Calculated properties

formula, system, theory, remark, energy of the -1/-2 transition level relative to the valence-band edge of Si0.25Ge0.75 [eV]
Ge dangling bond (backed by two Ge and one Si) with N in place of the Ge near the interface of SiO2 on relaxed Si0.25Ge0.75(001), distance from interface 2 into the Si0.25Ge0.75: 0.5 Å, TASK, one site in one model; the same calculation in HSE06 missed its lab check, 0.56